Computed values

Calculations on the (110) surface of rock-salt BaO (Fm-3m) (11.7 Å film) with HSE06@PBE yield a calculated band gap of 2.83 eV. When bulk BaO (rocksalt, Fm-3m) is measured, the band gap is 4.0 eV.
With HSE06@PBE, we obtain for a (11-20)-oriented surface of trigonal Zn2MgS2Se (P3m1, No. 156) (thickness t = 7.9 Å) a calculated band gap of 3.47 eV.
With HSE06@PBE, we obtain for a (110)-oriented surface of B1 NaCl (thickness t = 8.0 Å) a calculated band gap of 5.59 eV. Measurements on bulk NaCl (NaCl structure, Fm-3m) find a band gap of 8.5 eV (approximate value).
Calculations on a (010)-oriented surface of orthorhombic SiO2 (Pna2_1, No. 33) (thickness t = 7.1 Å) with HSE06@PBE yield a calculated band gap of 5.45 eV. When bulk SiO2 (phase not stated) is measured, the band gap is 9.0 eV (indirect).
Calculations on a (111)-oriented surface of cubic Pt3V (Pm-3m, No. 221) (thickness t = 8.9 Å) with revPBE yield a calculated band gap of 0.00 eV.
With DFT-PBEsol, we obtain for TaWC2 (C2/m) a calculated band gap of 0.00 eV.
With revPBE, we obtain for a (11-20)-oriented surface of rhombohedral TiZrGe2 (R-3m, No. 166) (thickness t = 3.8 Å) a calculated band gap of 0.00 eV.
Calculations on a (110)-oriented surface of tetragonal NiCoGeSi (P4mm, No. 99) (thickness t = 8.9 Å) with DFT (LDA) yield a calculated band gap of 0.00 eV.